Calculated properties

formula; space group; case; theory; remark; formation energy [eV/atom]; experiment
rutile (TiO₂); -; -; GGA-PBE; -; -3.03; formation enthalpy = -225.7 kcal/mol (rutile)
monoclinic Fe₄GdBaO₇; P2₁; -; PBE+U; -; -2.23; -
GeSiN2O; Cc; Cc order with 43% unlike pairs; PBE+D3; doubtful: it includes the strain energy of another functional's geometry; -1.16; -
orthorhombic SnBeCTe; I2₁2₁2₁; -; PET-MAD-S 1.6 (machine-learned potential); -; 0.41; -